Simulation summary

1. β-Ga$_2$O$_3$ in #12, zinc–lithium defect pair (Zn$_{\mathrm{Ga}}$–Li$_{\mathrm{i}}$), charge +1, spin 1/2, on the Ga site with 4 O at a mean 1.84 Å, about C1 symmetry, nucleus: Ga with 4 O at 1.81 to 1.90 Å, 1.9 Å from the atom with the most spin: HSE06 hybrid DFT (remark: the isotropic part lacks core polarization) ⁶⁹Ga principal hyperfine coupling constant (smallest in magnitude) -57.6 MHz, intermediate-magnitude principal value of the ⁶⁹Ga hyperfine tensor -58.5 MHz, principal value of A(⁶⁹Ga) with the greatest magnitude -60.7 MHz
2. wurtzite GaN in #186, manganese–lithium defect pair (Mn$_{\mathrm{Ga}}$–Li$_{\mathrm{i}}$), charge +1, spin 2, about C1 symmetry, nucleus: Ga with 4 N at 1.94 to 1.96 Å, 3.14 Å from the atom with the most spin: HSE06 hybrid DFT (remark: the isotropic part lacks core polarization) ⁶⁹Ga principal hyperfine coupling constant (smallest in magnitude) 12.4 MHz, intermediate-magnitude principal value of the ⁶⁹Ga hyperfine tensor 13.0 MHz, principal value of A(⁶⁹Ga) with the greatest magnitude 15.7 MHz
3. zinc-blende GaP in F-43m, Mg on Ga's site next to a vacancy of P, charge -1, spin 1/2, about Cs symmetry, nucleus: Ga with 3 P at 2.38 to 2.46 Å, 3.62 Å from the atom with the most spin, mean of 2 alike: HSE06 hybrid DFT (remark: the isotropic part lacks core polarization) ⁶⁹Ga principal hyperfine coupling constant (smallest in magnitude) 334 MHz, intermediate-magnitude principal value of the ⁶⁹Ga hyperfine tensor 340 MHz, principal value of A(⁶⁹Ga) with the greatest magnitude 370 MHz
4. zinc-blende GaAs in #216, arsenic–gallium defect pair (As$_{\mathrm{Ga}}$–Ga$_{\mathrm{As}}$), charge -1, spin 1/2, about C3v symmetry, nucleus: Ga with 1 Ga at 2.39 Å and 3 As at 2.47 to 2.50 Å, 4.63 Å from the atom with the most spin, mean of 3 alike: HSE06 hybrid DFT (remark: this charge is never the stable one; rough, as it's sensitive to the k-mesh; the isotropic part lacks core polarization) ⁶⁹Ga principal hyperfine coupling constant (smallest in magnitude) -8.39 MHz, intermediate-magnitude principal value of the ⁶⁹Ga hyperfine tensor -9.56 MHz, principal value of A(⁶⁹Ga) with the greatest magnitude -10.1 MHz
5. diamond cubic Si in #227, gold–gallium defect pair (Au$_{\mathrm{Si}}$–Ga$_{\mathrm{Si}}$), charge 0, spin 1, about C3v symmetry, nucleus: Ga with 3 Si at 2.39 Å and 1 Au at 2.66 Å, part of the defect, 2.66 Å from the atom with the most spin: HSE06 hybrid DFT (remark: the ground state is unsure; the isotropic part lacks core polarization) ⁶⁹Ga principal hyperfine coupling constant (smallest in magnitude) -23.9 MHz, intermediate-magnitude principal value of the ⁶⁹Ga hyperfine tensor -23.9 MHz, principal value of A(⁶⁹Ga) with the greatest magnitude -29.6 MHz